Computed values

Li₁₀Ga₂SeS₇ (space group Pm), far pair / HSE / d_min(Se–Se) 6.290 Å
Cu₂ZnHfS₄ (space group P4̄2m) / RS-DDH / calculated energy gap 2.02 eV